DFT results

Within DFT-PBEsol, WNbC2 in Pmm2 (remark: without LO-TO splitting) is found to have a highest phonon wavenumber at q = 0 (without LO–TO splitting) of 647 cm-1. Within SevenNet-l3i5 (machine-learned potential), Sc3Ni2Hg in P4/mmm (on the lattice of Sc3Ni2Zn) (remark: without LO-TO splitting) is found to have a highest phonon wavenumber at q = 0 (without LO–TO splitting) of 276 cm-1. Within DFT-PBEsol, MgBeGe2P4 in I-4 (-1% biaxial strain in the (110) plane) (remark: without LO-TO splitting) is found to have a highest phonon wavenumber at q = 0 (without LO–TO splitting) of 543 cm-1. Within rVV10, CdI2-type ZrTe₂ (ε_[112̄0] = +1%, uniaxial) (remark: without LO-TO splitting) is found to have a highest phonon wavenumber at q = 0 (without LO–TO splitting) of 202 cm-1. SrLaAg2Bi2 in P-3m1 was studied in DFT-r2SCAN (remark: without LO-TO splitting), where its highest phonon wavenumber at q = 0 (without LO–TO splitting) equals 137 cm-1. wurtz-stannite Cu₂CdSiSe₄ (+4.5% shear, axes [100] and [001]) was studied in DFT-HSE06 (remark: without LO-TO splitting), where its highest phonon wavenumber at q = 0 (without LO–TO splitting) equals 429 cm-1. Mg6SnS8 in Fm-3m was studied in DFT-r2SCAN (remark: without LO-TO splitting), where its highest phonon wavenumber at q = 0 (without LO–TO splitting) equals 364 cm-1. Within SG4, TiGeO4 in I-4m2 (-3.6% biaxial strain in the (110) plane, other dimensions held) (remark: without LO-TO splitting) is found to have a highest phonon wavenumber at q = 0 (without LO–TO splitting) of 826 cm-1.